Calculations on Nd2Mo2O7 [I4_1/a] with r²SCAN+U yield a formation energy of -2.89 eV per atom. Calculations on Mg14SnSb [P-6m2] with r2SCAN yield a formation energy of -0.06 eV per atom. With r²SCAN+rVV10, we obtain for C6H6Cl2N2Pt [P2_1/c] a formation energy of -0.18 eV per atom. Calculations on BaMoTeO5F2 [P2_1/c] with r2SCAN yield a formation energy of -2.43 eV per atom. Calculations on PaWO4 [I-4m2] with r²SCAN+U yield a formation energy of -2.83 eV per atom. With r2SCAN, we obtain for FeRh2Se4 [C2/m] a formation energy of -0.44 eV per atom. With r²SCAN+U, we obtain for NiPdO3 [R-3] a formation energy of -0.86 eV per atom. With r2SCAN, we obtain for CsScTe3O8 [P-1] a formation energy of -1.79 eV per atom. With r²SCAN+rVV10, we obtain for Ag2CuUCl8 [P2/m] a formation energy of -1.30 eV per atom. Calculations on Mg2PaNpO8 [Cmmm] with r2SCAN yield a formation energy of -3.08 eV per atom. With r2SCAN, we obtain for CdNp4O12 [P-1] a formation energy of -2.89 eV per atom. With r2SCAN, we obtain for ZrAgAuZn [F-43m] a formation energy of -0.32 eV per atom. With r2SCAN, we obtain for BaBeAsH [P4/nmm] a formation energy of -0.73 eV per atom. With r²SCAN+rVV10, we obtain for C9H15NO7S [P1] a formation energy of -0.46 eV per atom. With r2SCAN, we obtain for Ca3HfZr2N6 [C2/m] a formation energy of -1.78 eV per atom. Calculations on Ta2RuPt6 [C2/m] with r2SCAN yield a formation energy of -0.61 eV per atom. With r²SCAN+rVV10, we obtain for Y4Se3S2 [C2/m] a formation energy of -2.23 eV per atom. Calculations on Hf4MnNiP2 [Pm] with r2SCAN yield a formation energy of -0.88 eV per atom. With r2SCAN, we obtain for TbCo4B4 [P4_2/nmc] a formation energy of -0.43 eV per atom. With r2SCAN, we obtain for CaNiAl9 [P6_3/mmc] a formation energy of -0.25 eV per atom. With r²SCAN+U, we obtain for La2ZnCoO6 [R-3] a formation energy of -2.59 eV per atom. Calculations on Pd3In2Sb2 [P21/c] with r2SCAN yield a formation energy of -0.40 eV per atom. Calculations on LiEu2Al(CN2)4 [C2/c] with r2SCAN yield a formation energy of -0.79 eV per atom. Calculations on BaCu2F8 [C2] with r2SCAN yield a formation energy of -2.32 eV per atom. Calculations on SrCdSbBr [R-3m] with r²SCAN+rVV10 yield a formation energy of -1.28 eV per atom. With r2SCAN, we obtain for Pd4AgAu2 [P1] a formation energy of -0.08 eV per atom. Calculations on CaYMgAl [P4mm] with r2SCAN yield a formation energy of -0.21 eV per atom. Calculations on KFeBP2O8(OH) [P2_1/c] with r²SCAN+U yield a formation energy of -2.33 eV per atom. With r2SCAN, we obtain for ScRhGa2 [Cmcm] a formation energy of -0.81 eV per atom. With r²SCAN+rVV10, we obtain for K2TeBr2Cl4 [I4/m] a formation energy of -1.40 eV per atom. Calculations on Rb3TiCl6 [C2/c] with r²SCAN+U+rVV10 yield a formation energy of -2.17 eV per atom. Calculations on CsCdSb [P4/nmm] with r²SCAN+rVV10 yield a formation energy of -0.54 eV per atom.